Q: What does DFT (r2SCAN) give for Sn4Zn3BaO12 (Im-3)?
A: The single-axis rms displacement u_rms (Ba, 0 K) is 0.031 Å, the single-axis rms displacement u_rms (Zn, 0 K) is 0.047 Å, the single-axis rms displacement u_rms (Sn, 0 K) is 0.029 Å and the single-axis rms displacement u_rms (O, 0 K) is 0.055 Å.

Task: estimate the r2SCAN+U result for NiCuF6 (R-3).
Answer: single-axis rms displacement u_rms (Cu, 0 K) 0.037 Å, single-axis rms displacement u_rms (Ni, 0 K) 0.037 Å and single-axis rms displacement u_rms (F, 0 K) 0.061 Å

Task: estimate the DFT (r2SCAN) result for Pt2ZnNa2O6 (C2/m).
Answer: single-axis rms displacement u_rms (Na, 0 K) 0.064 Å, single-axis rms displacement u_rms (Zn, 0 K) 0.042 Å, single-axis rms displacement u_rms (Pt, 0 K) 0.026 Å and single-axis rms displacement u_rms (O, 0 K) 0.052 Å

Task: estimate the DFT (r2SCAN) result for ZnNa2SiO4 (Pc).
Answer: single-axis rms displacement u_rms (Na, 0 K) 0.065 Å, single-axis rms displacement u_rms (Zn, 0 K) 0.043 Å, single-axis rms displacement u_rms (Si, 0 K) 0.042 Å and single-axis rms displacement u_rms (O, 0 K) 0.059 Å

Q: What does DFT (r2SCAN) give for TiCs2OF4 (Cmcm)?
A: The single-axis rms displacement u_rms (Cs, 0 K) is 0.049 Å, the single-axis rms displacement u_rms (Ti, 0 K) is 0.048 Å, the single-axis rms displacement u_rms (O, 0 K) is 0.079 Å and the single-axis rms displacement u_rms (F, 0 K) is 0.083 Å.

Q: What does DFT (r2SCAN) give for BeLiKF4 (P63)?
A: The single-axis rms displacement u_rms (K, 0 K) is 0.065 Å, the single-axis rms displacement u_rms (Li, 0 K) is 0.081 Å, the single-axis rms displacement u_rms (Be, 0 K) is 0.064 Å and the single-axis rms displacement u_rms (F, 0 K) is 0.076 Å.

Q: What does DFT (r2SCAN) give for Hf2CN (R-3m)?
A: The single-axis rms displacement u_rms (Hf, 0 K) is 0.026 Å, the single-axis rms displacement u_rms (C, 0 K) is 0.049 Å and the single-axis rms displacement u_rms (N, 0 K) is 0.051 Å.

Task: estimate the r2SCAN+U result for TaMnCa2O6 (P21/m).
Answer: single-axis rms displacement u_rms (Ca, 0 K) 0.048 Å, single-axis rms displacement u_rms (Mn, 0 K) 0.038 Å, single-axis rms displacement u_rms (Ta, 0 K) 0.027 Å and single-axis rms displacement u_rms (O, 0 K) 0.056 Å

Q: What does DFT (r2SCAN) give for Pt2YSi2 (P4/nmm)?
A: The single-axis rms displacement u_rms (Y, 0 K) is 0.039 Å, the single-axis rms displacement u_rms (Pt, 0 K) is 0.032 Å and the single-axis rms displacement u_rms (Si, 0 K) is 0.047 Å.

Task: estimate the DFT (r2SCAN) result for NdY3S6 (P21/m).
Answer: single-axis rms displacement u_rms (Nd, 0 K) 0.035 Å, single-axis rms displacement u_rms (Y, 0 K) 0.040 Å and single-axis rms displacement u_rms (S, 0 K) 0.051 Å

Task: estimate the r2SCAN+rVV10 result for CsP7 (Pbcm).
Answer: single-axis rms displacement u_rms (Cs, 0 K) 0.052 Å and single-axis rms displacement u_rms (P, 0 K) 0.059 Å

Task: estimate the DFT (r2SCAN) result for LiGaCl3 (Pnma).
Answer: single-axis rms displacement u_rms (Li, 0 K) 0.120 Å, single-axis rms displacement u_rms (Ga, 0 K) 0.048 Å and single-axis rms displacement u_rms (Cl, 0 K) 0.065 Å

Q: What does DFT (r2SCAN) give for Au3Tb3Sb4 (I-43d)?
A: The single-axis rms displacement u_rms (Tb, 0 K) is 0.037 Å, the single-axis rms displacement u_rms (Au, 0 K) is 0.035 Å and the single-axis rms displacement u_rms (Sb, 0 K) is 0.036 Å.

Q: What does r2SCAN+rVV10 give for Ag3LaSe3 (R-3)?
A: The single-axis rms displacement u_rms (Ag, 0 K) is 0.051 Å, the single-axis rms displacement u_rms (La, 0 K) is 0.038 Å and the single-axis rms displacement u_rms (Se, 0 K) is 0.045 Å.

Task: estimate the DFT (r2SCAN) result for CrGaSe3 (Pnma).
Answer: single-axis rms displacement u_rms (Ga, 0 K) 0.044 Å, single-axis rms displacement u_rms (Cr, 0 K) 0.043 Å and single-axis rms displacement u_rms (Se, 0 K) 0.042 Å

Task: estimate the DFT (r2SCAN) result for PbCdOCl2 (P21/c).
Answer: single-axis rms displacement u_rms (Pb, 0 K) 0.039 Å, single-axis rms displacement u_rms (Cd, 0 K) 0.044 Å, single-axis rms displacement u_rms (O, 0 K) 0.059 Å and single-axis rms displacement u_rms (Cl, 0 K) 0.065 Å

Task: estimate the DFT (r2SCAN) result for Mg2NbN3 (C2/c).
Answer: single-axis rms displacement u_rms (Mg, 0 K) 0.050 Å, single-axis rms displacement u_rms (Nb, 0 K) 0.032 Å and single-axis rms displacement u_rms (N, 0 K) 0.052 Å

Task: estimate the DFT (r2SCAN) result for BaN6 (P21/m).
Answer: single-axis rms displacement u_rms (Ba, 0 K) 0.041 Å and single-axis rms displacement u_rms (N, 0 K) 0.074 Å

Task: estimate the r2SCAN+U result for Li2CrF6 (P21/c).
Answer: single-axis rms displacement u_rms (Li, 0 K) 0.090 Å, single-axis rms displacement u_rms (Cr, 0 K) 0.039 Å and single-axis rms displacement u_rms (F, 0 K) 0.063 Å

Q: What does r2SCAN+rVV10 give for anti-PbCl2-type Cs2S?
A: The single-axis rms displacement u_rms (Cs, 0 K) is 0.052 Å and the single-axis rms displacement u_rms (S, 0 K) is 0.067 Å.

Q: What does r2SCAN+rVV10 give for SiSeS (Ima2)?
A: The single-axis rms displacement u_rms (Si, 0 K) is 0.055 Å, the single-axis rms displacement u_rms (Se, 0 K) is 0.053 Å and the single-axis rms displacement u_rms (S, 0 K) is 0.063 Å.

Task: estimate the DFT (r2SCAN) result for BiGaPd2Zr2 (I-42d).
Answer: single-axis rms displacement u_rms (Zr, 0 K) 0.036 Å, single-axis rms displacement u_rms (Pd, 0 K) 0.035 Å, single-axis rms displacement u_rms (Ga, 0 K) 0.042 Å and single-axis rms displacement u_rms (Bi, 0 K) 0.030 Å

Q: What does r2SCAN+U give for SrNiP2O7 (P21/c)?
A: The single-axis rms displacement u_rms (Sr, 0 K) is 0.041 Å, the single-axis rms displacement u_rms (Ni, 0 K) is 0.041 Å, the single-axis rms displacement u_rms (P, 0 K) is 0.040 Å and the single-axis rms displacement u_rms (O, 0 K) is 0.058 Å.

Q: What does r2SCAN+rVV10 give for Sr3AlAs3 (Cmce)?
A: The single-axis rms displacement u_rms (Sr, 0 K) is 0.045 Å, the single-axis rms displacement u_rms (Al, 0 K) is 0.051 Å and the single-axis rms displacement u_rms (As, 0 K) is 0.045 Å.